First-principles data

Ca4Ga3Al (space group Pmm2) was studied in r²SCAN, where its formation enthalpy equals -0.5 eV/atom.

Within r²SCAN, Ra2YO3Cl (space group P4/nmm, #129) is found to have a formation enthalpy of -3.2 eV/atom.

MgRuGe4 (space group I4/mcm, #140) was studied in r²SCAN, where its 4d orbital population per Ru atom (occupied states) equals 7.5, its mean energy of the filled ruthenium 4d states measured from the Fermi level equals -3.24 eV, its 4s orbital population per Ge atom (occupied states) equals 1.5, its mean energy of the filled germanium 4s states measured from the Fermi level equals -8.70 eV, its 4p orbital population per Ge atom (occupied states) equals 2.7 and its mean energy of the filled germanium 4p states measured from the Fermi level equals -3.98 eV.

Within r²SCAN, Ba3Bi2WO9 (space group P-3c1, #165) is found to have a 5p orbital population per Ba atom (occupied states) of 5.9, a VBM-referenced center of mass of the occupied Ba 5p partial DOS of -12.13 eV, a 6s orbital population per Bi atom (occupied states) of 1.7, a VBM-referenced center of mass of the occupied Bi 6s partial DOS of -8.64 eV, a 6p orbital population per Bi atom (occupied states) of 1.3 and a VBM-referenced center of mass of the occupied Bi 6p partial DOS of -4.56 eV.